crystal  symmetry  case  theory  remark  surface energy σ [J m-2]
LiCdTiNbO₆  Pc  (012) surface plane  r²SCAN  -  1.02
Li₂GaAlSi₂  P4̄m2  (201) surface plane  r²SCAN  may be polar  0.90
La₂BiO₂  Cmcm  (112) surface plane  r²SCAN  -  0.76
Pb₃GeO₄  I4̄3m  (411) surface plane  r²SCAN  perhaps lowered by a distortion  0.02
Li₂NiSi  P4₂/mmc  (112) surface plane, spin-restricted  r²SCAN  -  0.86
La₂Ga₃AlN₆  P1  (100) surface plane  GGA-PBEsol  -  1.35
YZrO₃  C2  (111̄) surface plane  r²SCAN  may be polar  1.17
TlPb2InSe4  C2/m  (101) surface  r²SCAN  -  0.21
BaCaN4  C2/m  (110) surface  LDA  -  0.77
Rb₃AsTe₃  C2/c  (111̄) surface plane  r²SCAN+rVV10  perhaps lowered by a distortion  0.28
ScHfCu2  Fm-3m  (111) surface  r²SCAN  -  1.68
LiCa₂Pd₃  R3̄m  (202̄5) surface plane  r²SCAN  -  0.95
InSCl  Pbca  (104) surface plane  r²SCAN  -  0.11
PtGaIrSiS2  P21  (001) surface  r²SCAN  -  1.03
Ba2Mg(BO3)2  R-3m  (0001) surface  r²SCAN  -  0.44
Sr₆PbFe₄O₁₀Cl₆  P4/mmm  (001) surface plane  r²SCAN+U  -  0.03
YBiAl₂O₆  R3  (022̄1) surface plane  r²SCAN  -  1.31
chalcopyrite CuInS2  I-42d  (111) surface  r²SCAN  may be polar  0.63
KNbS2  P63/mmc  (0001) surface  r²SCAN  -  0.56
HfSn₂S₄  Pnma  (201) surface plane  r²SCAN  -  0.25
Tl2NiAs4Se8  P-1  (010) surface, no spin  r²SCAN+rVV10  perhaps lowered by a distortion  0.31
Mo₃C₂  C2/m  (131) surface plane  r²SCAN  -  1.70
InSb₃O₆  I4̄2m  (112) surface plane  r²SCAN+rVV10  -  0.63
LiMgH₃  Pnma  (120) surface plane  r²SCAN  -  0.57
Ca₂Pr₄Zn₃  I4/mmm  (001) surface plane  r²SCAN  -  0.47
NiBeSi  Pnma  (210) surface plane, spin-restricted  GGA-PBEsol  -  1.53
Li4Ag3Se  Cmcm  (110) surface  r²SCAN  -  0.65
Ge₃AsP₃  Pnma  (210) surface plane  r²SCAN  may be polar  0.47
Ca₃WO₆  R3̄  (123̄2) surface plane  r²SCAN+U  -  1.13
SnGe7Te8  R3m  (01-12) surface  r²SCAN+rVV10  -  0.39
YTaPt₂Sn₂  I4̄2d  (112) surface plane  r²SCAN  -  1.59
Tl₃AsTe₃  P2₁3  (210) surface plane  r²SCAN+rVV10  -  0.36